crystal, symmetry, method, remark, net moment [μB/atom]
Cu2CdGaO4, I-42m, r²SCAN, the magnetic order is undecided, 0.00